First-principles data

With r²SCAN, we obtain for Mo₂GaC MAX phase a mean Bader effective charge QB of Mo of 0.85 e, a mean Bader effective charge QB of Ga of -0.24 e and a mean Bader effective charge QB of C of -1.47 e.

Calculations on C12H13N3O4S [P-1] with r2SCAN+rVV10 yield a mean Bader effective charge QB of C of 0.34 e, a mean Bader effective charge QB of H of 0.11 e, a mean Bader effective charge QB of O of -0.83 e, a mean Bader effective charge QB of N of -0.73 e and a mean Bader effective charge QB of S of 0.01 e.

Calculations on Tl3Br7Cl [Cm] with r2SCAN+rVV10 yield a mean Bader effective charge QB of Tl of 1.08 e, a mean Bader effective charge QB of Br of -0.38 e and a mean Bader effective charge QB of Cl of -0.54 e.

Calculations on Pd₄Pt₂In [C2/m, no. 12] with r²SCAN yield a mean Bader effective charge QB of Pd of -0.11 e, a mean Bader effective charge QB of Pt of -0.24 e and a mean Bader effective charge QB of In of 0.92 e.

Calculations on Tl2CaP4O12 [I-4] with r²SCAN yield a mean Bader effective charge QB of Tl of 0.85 e, a mean Bader effective charge QB of Ca of 1.72 e, a mean Bader effective charge QB of P of 3.85 e and a mean Bader effective charge QB of O of -1.57 e.

Calculations on La₉In₂Sn [P4/mmm, no. 123] with r²SCAN yield a mean Bader effective charge QB of La of 0.60 e, a mean Bader effective charge QB of In of -1.76 e and a mean Bader effective charge QB of Sn of -1.85 e.

With r2SCAN+rVV10, we obtain for CoTa2S6 [C2/m] a mean Bader effective charge QB of Co of 0.63 e, a mean Bader effective charge QB of Ta of 2.09 e and a mean Bader effective charge QB of S of -0.80 e.

Calculations on TaNb₅C₆ [C2/m, no. 12] with r²SCAN yield a mean Bader effective charge QB of Ta of 2.04 e, a mean Bader effective charge QB of Nb of 1.84 e and a mean Bader effective charge QB of C of -1.87 e.

Calculations on Pd9SnBi2 [P4/mmm] with r²SCAN yield a mean Bader effective charge QB of Pd of -0.24 e, a mean Bader effective charge QB of Sn of 0.86 e and a mean Bader effective charge QB of Bi of 0.65 e.

With r²SCAN, we obtain for HfAg4Zn5 [P4/mmm] a mean Bader effective charge QB of Hf of 0.99 e, a mean Bader effective charge QB of Ag of -0.31 e and a mean Bader effective charge QB of Zn of 0.05 e.

Calculations on Sc₃AsTe [P2₁/m, no. 11] with r²SCAN yield a mean Bader effective charge QB of Sc of 1.23 e, a mean Bader effective charge QB of As of -2.10 e and a mean Bader effective charge QB of Te of -1.59 e.

With r²SCAN, we obtain for NdZnSn [P6₃/mmc, no. 194] a mean Bader effective charge QB of Nd of 1.45 e, a mean Bader effective charge QB of Zn of -0.38 e and a mean Bader effective charge QB of Sn of -1.07 e.

Calculations on La₂AgIn [P4/mmm, no. 123] with r²SCAN yield a mean Bader effective charge QB of La of 1.23 e, a mean Bader effective charge QB of Ag of -1.22 e and a mean Bader effective charge QB of In of -1.23 e.

With r²SCAN, we obtain for Li₂TiTaIr₂Ga₂ [P4̄m2, no. 115] a mean Bader effective charge QB of Li of 0.83 e, a mean Bader effective charge QB of Ti of 1.37 e, a mean Bader effective charge QB of Ta of 1.24 e, a mean Bader effective charge QB of Ir of -2.18 e and a mean Bader effective charge QB of Ga of 0.04 e.

Calculations on ZrMn₃B₂ [P6/mmm, no. 191] with r²SCAN yield a mean Bader effective charge QB of Zr of 1.57 e, a mean Bader effective charge QB of Mn of 0.17 e and a mean Bader effective charge QB of B of -1.04 e.

Calculations on L12 Pt₃In [Pm3̄m, no. 221] with r²SCAN yield a mean Bader effective charge QB of Pt of -0.38 e and a mean Bader effective charge QB of In of 1.15 e.

Calculations on Zr₂Ag₃Au₂ [Cmmm, no. 65] with r²SCAN yield a mean Bader effective charge QB of Zr of 1.40 e, a mean Bader effective charge QB of Ag of -0.30 e and a mean Bader effective charge QB of Au of -0.95 e.

With r²SCAN, we obtain for SrPdRuO₆ [P312, no. 149] a mean Bader effective charge QB of Sr of 1.71 e, a mean Bader effective charge QB of Pd of 1.57 e, a mean Bader effective charge QB of Ru of 2.23 e and a mean Bader effective charge QB of O of -0.92 e.

With r2SCAN+rVV10, we obtain for Na4SnSe4 [P-421c] a mean Bader effective charge QB of Na of 0.85 e, a mean Bader effective charge QB of Sn of 1.28 e and a mean Bader effective charge QB of Se of -1.17 e.

Calculations on Mg₂Cu [I4/mcm, no. 140] with r²SCAN yield a mean Bader effective charge QB of Mg of 1.28 e and a mean Bader effective charge QB of Cu of -2.56 e.

With r²SCAN, we obtain for MnFeZnN [R3m, no. 160] a mean Bader effective charge QB of Mn of 0.90 e, a mean Bader effective charge QB of Fe of 0.75 e, a mean Bader effective charge QB of Zn of -0.15 e and a mean Bader effective charge QB of N of -1.49 e.

With r²SCAN, we obtain for CaScAu₄ [P4/mmm, no. 123] a mean Bader effective charge QB of Ca of 1.38 e, a mean Bader effective charge QB of Sc of 1.71 e and a mean Bader effective charge QB of Au of -0.77 e.

Calculations on NiSnSbO₆ [C2/c, no. 15] with r2SCAN+U yield a mean Bader effective charge QB of Ni of 1.44 e, a mean Bader effective charge QB of Sn of 2.56 e, a mean Bader effective charge QB of Sb of 3.03 e and a mean Bader effective charge QB of O of -1.17 e.

Calculations on Na₃TiF₈ [Cmcm, no. 63] with r²SCAN yield a mean Bader effective charge QB of Na of 0.92 e, a mean Bader effective charge QB of Ti of 2.55 e and a mean Bader effective charge QB of F of -0.66 e.

With r2SCAN+rVV10, we obtain for RbAm₂Cl₈ [C2/m, no. 12] a mean Bader effective charge QB of Rb of 0.88 e, a mean Bader effective charge QB of Am of 2.11 e and a mean Bader effective charge QB of Cl of -0.64 e.

With r²SCAN, we obtain for Cu6Au2Zn3 [P-1] a mean Bader effective charge QB of Cu of 0.06 e, a mean Bader effective charge QB of Au of -0.55 e and a mean Bader effective charge QB of Zn of 0.25 e.

Calculations on rutile-type rhodium(IV) oxide with r²SCAN yield a mean Bader effective charge QB of Rh of 1.71 e and a mean Bader effective charge QB of O of -0.85 e.

Calculations on ErSF [P4/nmm] with r²SCAN yield a mean Bader effective charge QB of Er of 2.12 e, a mean Bader effective charge QB of S of -1.28 e and a mean Bader effective charge QB of F of -0.84 e.

With r²SCAN, we obtain for RuIrZnSn [F-43m] a mean Bader effective charge QB of Ru of -0.43 e, a mean Bader effective charge QB of Ir of -1.04 e, a mean Bader effective charge QB of Zn of 0.56 e and a mean Bader effective charge QB of Sn of 0.90 e.

Calculations on Y₂Ir₂Ga [Immm, no. 71] with r²SCAN yield a mean Bader effective charge QB of Y of 1.70 e, a mean Bader effective charge QB of Ir of -1.76 e and a mean Bader effective charge QB of Ga of 0.11 e.

Calculations on NaTlNpCl₆ [P3̄1c, no. 163] with r2SCAN+U yield a mean Bader effective charge QB of Na of 0.89 e, a mean Bader effective charge QB of Tl of 0.81 e, a mean Bader effective charge QB of Np of 2.37 e and a mean Bader effective charge QB of Cl of -0.68 e.

Calculations on CuNbO₃ [Pnma, no. 62] with r²SCAN yield a mean Bader effective charge QB of Cu of 0.85 e, a mean Bader effective charge QB of Nb of 2.83 e and a mean Bader effective charge QB of O of -1.23 e.